r2SCAN+SOC gives Pd₅Pt₄Ge₄ (space group I4/m) a DOS within ~0.4 eV of EF of 0.325 states/eV per atom. r2SCAN gives the neutral Os vacancy (V_{Os}) in OsCs₂Cl₄Br₂ (space group I4/mmm) (cell size N_atoms = 36) a DOS within ~0.4 eV of EF of 0.631 states/eV per atom, a spin polarization ratio near the Fermi energy of 3.82 %, a net spin magnetic moment per cell of 7.997 Bohr magnetons and a largest local spin magnetic moment μ_spin of 2.094 Bohr magnetons. HSE06 gives the (100) surface of PtNi2 (space group C2/m) (7.7 Å film) (remark: doubtful: the cells may be in different spin or electronic states, so their differences needn't come from the stated change) a work function of 4.30 eV. r2SCAN gives BaHSeI (space group Cmc2₁) (remark: doubtful) an electron effective mass m* of 0.71 m_e. r2SCAN predicts that Si substituting for Al (site 1 of 4) in SrLa3Al8 (space group P3m1) (1 in 24) has a substitutional energy of 0.03 eV. HSE06 predicts that the MoScB₂ (0 1 0) surface (space group Amm2) (4.9 Å thick film) has a theoretical band gap of 0.00 eV. PET-OMAD-S+D3(BJ) (machine-learned potential) predicts that ordered MoS₀.₅SeTe₀.₅ (space group Cm) has a volume of 19.3 Å³/atom. r2SCAN+D3(BJ) gives TiBr₂Cl (space group Ama2) a DOS within ~0.4 eV of EF of 0.641 states/eV per atom and a largest local spin magnetic moment μ_spin of 0.133 Bohr magnetons. r2SCAN+rVV10 gives Y2OS2 (space group P21/c) a theoretical largest gap near EF of 2.922 eV and a theoretical energy separation between the highest filled and lowest empty states of 2.922 eV. PET-MAD-S 1.6 (machine-learned potential) gives Cu incorporated on the Zn sublattice (Cu_{Zn}) in Zn₂CoLa₆ (space group P6̄2m) (1 out of 6) a substitutional energy of 0.49 eV. PBEsol predicts that GaZn₇Ca₂ (space group P4̄m2) has a DOS within ~0.4 eV of EF of 0.437 states/eV per atom. r2SCAN gives a 2D slab of CoTeI (space group Pmmn) (2L) a work function of 5.24 eV. r2SCAN gives the neutral K vacancy (V_{K}) (12-fold site) in Ruddlesden-Popper Cu₂K₃F₇ (cell size N_atoms = 24) an avg. 1NN radial relaxation around the defect (+ outward, − inward) of 0.035 Å and a largest displacement magnitude among host-lattice atoms of 0.109 Å. r2SCAN+rVV10 predicts that a neutral Zn vacancy (next to 2 Co) in ZrCoZn4 (space group Pmma) (24-atom cell) has a DOS within ~0.4 eV of EF of 0.547 states/eV per atom. r2SCAN gives Au incorporated on the Ti sublattice (Au_{Ti}) in ZnTi₂N MAX phase (dopant: Au, 6.25%) a DOS within ~0.4 eV of EF of 0.489 states/eV per atom. BEEF-vdW gives the (110) surface of alpha-PbO2-type SnO2 (space group Pbcn) (11.0 Å film) (remark: doubtful: it includes the strain energy of another functional's geometry) a surface energy of 1.38 J/m².